Computed values

crystal & symmetry & case & method & remark & workfunction [eV] \\
\hline
rhombohedral LaYGeI$_2$ & R3m & 2D form, 3 monolayers & DFT-LDA & doubtful & 5.05 \\